crystal  space group  system  method  remark  Voronoi spin population of the atom [electrons]
hafnium oxide  Pca2_1  hydrogen–lanthanum complex (H_{i}–La_{Hf}), charge -1, spin 1/2, about C1 symmetry, nucleus: La with 8 O at 2.26 to 3.02 Å and 1 H at 2.34 Å, part of the defect, 2.34 Å from the atom with the most spin  PBEsol on HSE06 geometries  this charge is never the stable one; the electron may be partly the host's own  0.012
4H-silicon carbide  -  interstitial iridium (Ir_{i}), 4H polytype, charge 0, spin 1/2, about C1 symmetry, nucleus: C with 4 Si at 1.82 to 2.06 Å and 1 Ir at 2.15 Å, 3.36 Å from the atom with the most spin  r2SCAN on HSE06 geometries  -  0.063